First-principles data

compound	system	method	remark	E_B(O 1s) − E_B(O 1s, O bonded to C in CO2 gas) [eV]
amorphous InGaZnO4 surface with OH at an areal density of 6.9 nm⁻²	O atom (bonded to C, and to Ga of the surface) of intact adsorbed CO2, surface coverage 0.86 nm⁻²	HSE06 ΔSCF on r²SCAN+rVV10 geometries	not checked against measurements; one small patch, and a learned potential made the glass; the surface is metastable, as it has a lower form; at best metastable, as a reacted form is lower; a bond of the surface opens	-4.65